Calculated properties

hexagonal Ba₃Mg₃In₂Ga [P6̄2m, hexagonal] by DFT-r2SCAN → formation energy from the elements -0.32 eV per atom